First-principles data

crystal  space group  case  method  result
TiSnBa2O6  No. 225  -  MS2  calculated band gap 3.0 eV
Ga2InN3  No. 8  +2% biaxial strain in the (100) plane, other dimensions held  DFT (PBE)  mean distance to the nearest neighbour 2.026 Å; shortest distance from N to its first shell of neighbours 1.976 Å; longest distance from N to its first shell of neighbours 2.241 Å